Calculated properties

stepped Si(001)-(2×1) with rebonded SB steps, H-terminated except at the reaction site, reaction SnH4(g) → SnH3* + H* (dissociative adsorption) at the two atoms of the upper terrace's last dimer (bare Si and bare Si), 4.73 nm² supercell; HSE06-D3(BJ)//r²SCAN+rVV10 with a ωB97M-V cluster correction (remark: not checked against measurements); adsorption energy before reaction (negative if bound): -0.45 eV; energy of the product relative to the separated reactants: -2.69 eV
near-interface As_In in a HfO₂/InAs(001) stack with an In-terminated InAs surface, 6.7 Å into the InAs from interface 2, the lower cation-terminated (001) face of InAs against HfO2, at a site bonded to 4 As; HISS (remark: one site in one model; the same calculation in HSE06 missed its lab check); +2/+1 trap level above the InAs valence band edge: 0.45 eV